DFT results

When CuRh2Zn (space group I-4m2) is calculated with LDA, the net magnetization is 0.00 μB/atom.